Computed values

TiIr2 (Cmmm), (311) surface, sites: 1 / RPA, on RPBE's structures / ΔE_F* (RPA): -1.67 eV